Simulation summary

| compound | system | theory | remark | result |
|---|---|---|---|---|
| amorphous HfO2 with 6.7 OH per nm² | reaction Ge2H6 → GeH3* + GeH3*, 1.19 nm² cell | HSE06-D3(BJ)//r²SCAN+rVV10 | not checked against measurements; one patch of a glass that a learned potential made | ΔE_rxn (separated reactants → adsorbed products, surface annealed) -0.22 eV |
| low-cristobalite SiO₂(101) carrying 4.9 surface-bound OCH₃ species per nm² | reaction OMe* + MoOCl4 → Cl* + MoOCl3(OMe), 1.63 nm² periodic slab model | HSE06-D3(BJ)//r²SCAN+rVV10 | not checked against measurements | reaction energy from the separated reactants to the adsorbed products -0.42 eV; overall reaction energy, separated reactants to separated products 0.04 eV; byproduct desorption energy, E_des 0.47 eV |
| W(110), with half a layer of O in threefold hollows (2×1) | reaction [C4H9S]* + MoCl5 → Cl* + [C4H9S]MoCl4 at a full inhibitor layer of butanethiol (bound by BuSH → C4H9S* + ½ H2; 5.3 per nm²), 1.70 nm² cell | r²SCAN+rVV10 | not checked against measurements | reaction energy from the separated reactants to the adsorbed products -1.63 eV; overall reaction energy, separated reactants to separated products 0.01 eV |
| clean Ru(0001) surface | reaction HfCl4 → HfCl3* + Cl* at a full inhibitor layer of 1-octanethiol (bound by OctSH → C8H17S* + ½ H2; 5.7 per nm²), less one molecule per cell,, 1.57 nm² periodic slab model | rev-vdW-DF2//r²SCAN+rVV10 | not checked against measurements; the reference layer relaxed to a lower form | reaction energy from the separated reactants to the adsorbed products -1.04 eV |
| amorphous MoO3 with 4.1 OH per nm² (a model of molybdenum's native oxide) | reaction Ru(EtCp)2 → C14H17Ru* + H* (by C-H scission; Ru(EtCp)2 = bis(ethylcyclopentadienyl)ruthenium) at a full inhibitor layer of pyridine (bound by pyridine → C5H4N* + H*; 2.0 per nm²), 1.46 nm² cell | optB88-vdW//r²SCAN+rVV10 | not checked against measurements; a structure isn't fully relaxed; its electronic state is in doubt; one patch of a glass that a learned potential made | reaction energy from the separated reactants to the adsorbed products 1.17 eV |
| bare Cu(111) | reaction Ru(tmm)(CO)3 → Ru(tmm)(CO)2* + CO* (Ru(tmm)(CO)3 = tricarbonyl(trimethylenemethane)ruthenium) at a full inhibitor layer of HCOOH (bound by HCOOH → CHO2* + ½ H2; 6.7 per nm²), less one molecule per cell,, 1.48 nm² cell | optB88-vdW//r²SCAN+rVV10 | not checked against measurements; the inhibitors move aside, over an unknown barrier | reaction energy from the separated reactants to the adsorbed products -0.02 eV |
| pristine (100) surface of TiN | reaction [C2H5S]* + Ru(tmm)(CO)3 → [C2H5S]Ru(tmm)(CO)2* + CO (Ru(tmm)(CO)3 = tricarbonyl(trimethylenemethane)ruthenium) at a full inhibitor layer of diethyl sulfide (bound by Et2S → C2H5S* + C2H5*; 2.2 per nm²), 1.78 nm² periodic slab model | optB88-vdW//r²SCAN+rVV10 | not checked against measurements; other bonds change too | reaction energy from the separated reactants to the adsorbed products -0.31 eV |
| Si0.5Ge0.5(100)-(2×1), with one H on each dimer atom | reaction Si-H* + B2H6 → Si-B2H5* + H2, 1.22 nm² cell | optB88-vdW//r²SCAN+rVV10 | not checked against measurements; one random arrangement of the alloy | reaction energy from the separated reactants to the adsorbed products -0.15 eV; overall reaction energy, separated reactants to separated products -0.09 eV; byproduct desorption energy, E_des 0.07 eV |
| (0001) surface of β-Si₃N₄ bearing 6.0 Si-H bonds and 6.0 NH groups per square nanometer | reaction Si-H* + HfCp(NMe2)3 → Si-NMe2* + HfH(C5H5)(NMe2)2 (HfCp(NMe2)3 = (cyclopentadienyl)tris(dimethylamido)hafnium), 1.50 nm² periodic slab model | rev-vdW-DF2//r²SCAN+rVV10 | not checked against measurements | reaction energy from the separated reactants to the adsorbed products -0.48 eV; overall reaction energy, separated reactants to separated products 0.27 eV; byproduct desorption energy, E_des 0.76 eV |
| disordered RuO2 layer on Ru(0001), with 3.8 OH per nm² (a model of ruthenium's native oxide) | reaction MoCl5 → MoCl4* + Cl* at a full inhibitor layer of 3-hexyne (bound by hexyne → C6H10*; 0.6 per nm²), 1.57 nm² cell | rev-vdW-DF2//r²SCAN+rVV10 | not checked against measurements; its electronic state is in doubt; one patch of a glass that a learned potential made | reaction energy from the separated reactants to the adsorbed products -1.63 eV |
| amorphous WO₃, OH coverage 4.1 nm⁻² (native WOx model) | reaction C4H10O3P* + H2 → BuPO3H2 + H* at a full inhibitor layer of butylphosphonic acid (bound by BuPO3H2 + OH* → PC4H10O3* + H2O; 1.4 per nm²), 1.46 nm² periodic slab model | r²SCAN+rVV10 | this method missed its lab check on layers' densities and losses; one patch of a glass that a learned potential made; other bonds change too | overall reaction energy, separated reactants to separated products 2.51 eV; byproduct desorption energy, E_des 1.26 eV |
| clean Mo(110) surface | reaction [C4H7O]* + MoF6 → F* + [C4H7O]MoF5* at a full inhibitor layer of butanal (bound by butanal → C4H7O* + ½ H2; 5.9 per nm²), less one molecule per cell,, 1.54 nm² periodic slab model | r²SCAN+rVV10 | not checked against measurements | reaction energy from the separated reactants to the adsorbed products -1.76 eV |